Simulation summary

| Compound | Space group | Method | Phonon energy below which half of the resistivity at 77 K lies [meV] |
|---|---|---|---|
| half-Heusler NiZnSb | - | r2SCAN meta-GGA | 15 |
| BaAu | Pnma | PBEsol + SOC | 6.7 |
| zirconium zinc antimonide (Zr5ZnSb3) | P63/mcm, No. 193 | r2SCAN meta-GGA | 14 |
| Ti3SiO | Cmcm | r2SCAN meta-GGA | 23 |
| yttrium nickel silicide (YNi4Si) | Cmmm, No. 65 | r2SCAN meta-GGA | 18 |
| terbium aluminum germanide (TbAl2Ge2) | P-3m1, No. 164 | r2SCAN meta-GGA | 11 |
| ordered W0.875Mo0.125 | Im-3m, No. 229 | r2SCAN meta-GGA | 20 |
| ThNi2B2C | I4/mmm, No. 139 | PBEsol + SOC | 14 |
| HfSb | P213 | r2SCAN meta-GGA | 12 |
| high-temperature LaIr2Si2 | - | r2SCAN meta-GGA | 9.7 |
| scandium indium sulfide (Sc6InS4) | Cmcm, No. 63 | r2SCAN meta-GGA | 16 |
| Sc2Rh3In | P-3m1 | r2SCAN meta-GGA | 15 |